We ran PBEsol0 on ordered Si₀.₅Ge₀.₅ (#187) and found that its calculated direct gap E_g,dir is 1.799 eV.

When CdZnTe2 (P3m1) is calculated with PBE, the electron effective mass m* is 0.07 m0.

When ZrVSi2 (Pmmm) (on the lattice of ZrHfSi2) is calculated with PBEsol, the calculated band gap E_g is 0.0 eV.

We ran r2SCAN on Pt₆GaSb (#123) and found that its atomic volume is 16 Å^3/atom.

We ran PBE on a sheet of Pt4Se3S3Te2 and found that its calculated band gap E_g is 0.2 eV.

We ran HSE06@PBE on KLaC2O6 (Cm) (remark: doubtful) and found that its calculated direct gap E_g,dir is 7.837 eV.

We ran r2SCAN on Ni₃B (#62) (under uniaxial strain of +2.4% in the [010] direction, other dimensions fixed) and found that its N(E) within ~0.4 eV of E_F is 0.856 states/eV per atom, its strain energy is 5.395 meV per atom and its uniaxial tensile stress (negative in compression) is 7.663 GPa.

When MgZnSe2 (P3m1) is calculated with PET-OMat-S+D3(BJ) (machine-learned potential), the atomic volume is 24 Å^3/atom.